DFT results

DFT-r2SCAN predicts that YbNiIn2 [Cmcm] has an intraband plasma frequency of 3.84 eV, a vF,rms of 3.76 ×10⁵ m/s, a ρλ of 13.5 ×10⁻¹⁶ Ω m², a minimum plasma energy ħω_p of 3.57 eV, a highest plasma frequency ωp in any direction of 3.99 eV and a figure of merit ρλ along the optimal transport axis of 12.4 ×10⁻¹⁶ Ω m². r2SCAN+rVV10 gives Bi2Zn2Sr [I4/mmm] a strontium electric field gradient (Vzz) of -0.56 ×10²¹ V/m², an electric field gradient asymmetry η at the strontium nucleus of 0.00, a modulus of the strontium nuclear quadrupole coupling e²Qq/h of 4.10 MHz, a Sr NQR frequency ν_NQR (highest line) of 0.683 MHz, a zinc electric field gradient (Vzz) of -5.72 ×10²¹ V/m² and an electric field gradient asymmetry η at the zinc nucleus of 0.00. r2SCAN+rVV10 predicts that Bi4PtRhBa2 [Amm2] has an average Ba Bader charge of 1.28 e, an average Rh Bader charge of -0.74 e, an average Pt Bader charge of -1.03 e and an average Bi Bader charge of -0.20 e. r2SCAN+U gives Ti8O15 [P1] an average Ti Bader charge of 2.32 e and an average O Bader charge of -1.24 e.